HSE06 run on K3Au3As2 (R-3m), neutral Au-on-As antisite, 32-atom cell finished: calculated width of the largest electronic gap close to EF = 1.038 eV, calculated gap between the highest occupied and lowest unoccupied levels = 1.038 eV
vdW-DF-cx run on Cu2SnCl6 (R-3, No. 148) finished: c33 = 27.33 GPa, c44 = 8.11 GPa, ν (Hill average) = 0.275